DFT results

Hf₂N₂Se in P6₃/mmc, hexagonal, conduction electrons / HSE06 + SOC / Seebeck coefficient at 600 K (doping 1e+18 per cm³): -535 μV/K / Seebeck coefficient at 600 K (doping 1e+19 per cm³): -339 μV/K / Seebeck coefficient at 600 K (doping 1e+20 per cm³): -155 μV/K / Seebeck coefficient at 600 K (doping 1e+21 per cm³): -44 μV/K
KCuO in I4/mmm, electrons / r2SCAN + SOC / Seebeck coefficient at 600 K (doping 1e+18 per cm³): -627 μV/K / Seebeck coefficient at 600 K (doping 1e+19 per cm³): -430 μV/K / Seebeck coefficient at 600 K (doping 1e+20 per cm³): -239 μV/K / Seebeck coefficient at 600 K (doping 1e+21 per cm³): -75 μV/K
beta-SeO2 in Pmc21, holes / r2SCAN + SOC / Seebeck coefficient at 600 K (doping 1e+18 per cm³): 735 μV/K / Seebeck coefficient at 600 K (doping 1e+19 per cm³): 536 μV/K / Seebeck coefficient at 600 K (doping 1e+20 per cm³): 341 μV/K / Seebeck coefficient at 600 K (doping 1e+21 per cm³): 166 μV/K
Sr₆YRh(BO₃)₆ in R3̄, rhombohedral, conduction electrons / HSE06 + SOC (remark: The electrons are so heavy that they may hop rather than move in bands, which the calculation assumes) / Seebeck coefficient at 600 K (doping 1e+18 per cm³): -778 μV/K / Seebeck coefficient at 600 K (doping 1e+19 per cm³): -579 μV/K / Seebeck coefficient at 600 K (doping 1e+20 per cm³): -380 μV/K / Seebeck coefficient at 600 K (doping 1e+21 per cm³): -178 μV/K